transition-state theory on RPBE predicts that an isolated Rh atom on Ru(0001) precovered with 1 ML of fcc-site H (remark: the same calculation in r2SCAN+rVV10 missed its lab check on barriers; it has partly or wholly broken a bond of the surface; the prefactor is assumed, and may be tenfold off) has a per-path rate constant for hopping in the lowest-barrier direction at 25 °C of 650000 s⁻¹, a per-path rate constant for hopping in the lowest-barrier direction at 100 °C of 2.1e+07 s⁻¹, a per-path rate constant for hopping in the lowest-barrier direction at 250 °C of 1.1e+09 s⁻¹ and a per-path rate constant for hopping in the lowest-barrier direction at 400 °C of 1.1e+10 s⁻¹.
transition-state theory on PBEsol predicts that an adsorbed Co monomer on two Co monolayers grown pseudomorphically on Cu(111) (remark: not checked against measurements; the added element's arrangement is assumed; only a scale, as the barrier is under 3 kT) has a per-path rate constant for hopping in the lowest-barrier direction at 400 °C of 1.8e+11 s⁻¹.
transition-state theory on RPBE gives a Nb monomer on Co(0001) (remark: the same calculation in r2SCAN+rVV10 missed its lab check on barriers) a per-path rate constant for hopping in the lowest-barrier direction at 25 °C of 8.1e+07 s⁻¹, a per-path rate constant for hopping in the lowest-barrier direction at 100 °C of 6.5e+08 s⁻¹, a per-path rate constant for hopping in the lowest-barrier direction at 250 °C of 7e+09 s⁻¹ and a per-path rate constant for hopping in the lowest-barrier direction at 400 °C of 2.6e+10 s⁻¹.
transition-state theory on r2SCAN+rVV10 predicts that a single adatom of Mo on the W(110) substrate capped with one pseudomorphic Pd layer (remark: not checked against measurements; functionals disagree on its spin; the added element's arrangement is assumed) has a per-path rate constant for hopping in the lowest-barrier direction at 25 °C of 1.1e+08 s⁻¹, a per-path rate constant for hopping in the lowest-barrier direction at 100 °C of 7.8e+08 s⁻¹, a per-path rate constant for hopping in the lowest-barrier direction at 250 °C of 7.3e+09 s⁻¹ and a per-path rate constant for hopping in the lowest-barrier direction at 400 °C of 2.5e+10 s⁻¹.
transition-state theory on r2SCAN+rVV10 gives a P monomer on Mo(110) (remark: this method missed its lab check on barriers) a per-path rate constant for hopping in the lowest-barrier direction at 25 °C of 0.0094 s⁻¹, a per-path rate constant for hopping in the lowest-barrier direction at 100 °C of 8.2 s⁻¹, a per-path rate constant for hopping in the lowest-barrier direction at 250 °C of 18000 s⁻¹ and a per-path rate constant for hopping in the lowest-barrier direction at 400 °C of 1.3e+06 s⁻¹.